Simulation summary

According to HSE06, a substitutional germanium atom adjacent to a substitutional gold atom (GeSi–AuSi) in diamond cubic elemental silicon (charge +1, spin 1, about Cs symmetry, nucleus: Si with 3 Si at 2.34 to 2.37 Å and 1 Au at 2.43 Å, 2.43 Å from the atom with the most spin, mean of 2 alike) (remark: the ground state is unsure; the isotropic part lacks core polarization) has a smallest-magnitude principal value of the ²⁹Si hyperfine tensor of -21.5 MHz, a ²⁹Si hyperfine parameter A_2 (principal values ordered by magnitude) of -22.2 MHz and a largest-magnitude principal value of the ²⁹Si hyperfine tensor of -66.9 MHz.